[r2SCAN] amorphous gallium-zinc oxide (5:1 Ga:Zn), Zn atom (bonded to 4 O; 3.23 Å from the defect) at interstitial H (charge -1; as H on metal; nearest metals Zn at 1.7 Å, Ga at 1.7 Å, Zn at 3.1 Å, Ga at 3.2 Å and Zn at 3.2 Å) (remark: such values missed their lab check; a learned potential made the glass; usually not the lowest form at this charge; includes a lasting rearrangement of the glass): electric quadrupole interaction constant C_Q(⁶⁷Zn) = -12.9 MHz, electric-field-gradient (EFG) asymmetry η = 0.49
[r2SCAN] MnP-type NiSi (Pnma), indium substitutional on silicon (In(Si)) (remark: not checked against measurements): lowest principal elastic dipole moment (positive sign: defect expands the lattice) = 9.4 eV, middle principal value of the elastic dipole tensor Pij (positive = expands the crystal) = 9.7 eV, maximum eigenvalue of the elastic dipole tensor Pij (positive = expansive) = 11.8 eV